Compound & Symmetry & Method & Pugh's ductility index (B/G) & Speed of longitudinal sound waves [km s⁻¹] & Shear sound velocity [km s⁻¹] & v$_m$ [km s⁻¹] & T$_D$ [K] & Amorphous limit of the lattice thermal conductivity [W/(m·K)] \\
\hline
SrTi4O8 & P-1 & r2SCAN+U & 1.80 & 6.36 & 3.59 & 4.00 & 490 & 1.3 \\
Cd3 P3 Pr1 & P6$_3$/mmc, hexagonal & r²SCAN & 1.92 & 4.52 & 2.51 & 2.79 & 288 & 0.64 \\